First-principles data

Q: What does HSE06 on r2SCAN geometries give for a Ga atom (bonded to 4 O; 2.86 Å from the defect) at interstitial H (charge +1; as a hydroxyl; nearest metals Zn at 2.4 Å, Zn at 2.6 Å, Zn at 2.8 Å, Ga at 2.9 Å and In at 3.0 Å) in amorphous phase of In-Ga-Zn-O with 1:1:2 cation stoichiometry (remark: such values missed their lab check; a learned potential made the glass; includes a lasting rearrangement of the glass)?
A: The ⁷¹Ga quadrupolar coupling constant C_Q is 15.9 MHz.

Task: estimate the HSE06-D3(BJ)//r2SCAN+rVV10 result for the ligand transfer F* + TiCl4 → Cl* + TiFCl3, which hands Cl to a top Hf atom (originally bonded to 6 F; already with 1 Cl in place of as many F) on (100) facet of HfF4 (1.52 nm² surface cell) (remark: r2SCAN+rVV10 missed its lab check on barriers; a lower path may exist; a more strongly bound state lies off this path; the barrier may be largely the molecule's release from another site).
Answer: highest overall barrier between any state and a later state, with the desorption step counted 1.08 eV

Q: What does r2SCAN on HSE06 geometries give for the (N_{B} + O_{N}) complex in h-BN (at the measured lattice, charge 0, spin 1/2, about Cs symmetry, nucleus: N with 1 N at 1.39 Å and 2 B at 1.44 to 1.48 Å, 1.39 Å from the atom with the most spin, mean of 2 alike)?
A: The ¹⁴N nuclear quadrupole coupling constant is 3.68 MHz and the Voronoi spin population of the atom is 0.056 electrons.

Q: What does r2SCAN+rVV10//rev-vdW-DF2 give for Al(CH3)3 on Mo(110) with 6.2 preadsorbed O atoms per nm² (surface cell area 1.12 nm²) (remark: the same calculation in rev-vdW-DF2 missed its lab check on clean surfaces; an adsorbed state may be short-lived)?
A: The binding energy to the surface (negative if bound) is -1.62 eV and the change in adsorption energy relative to the clean surface (positive = weaker binding) is 0.55 eV.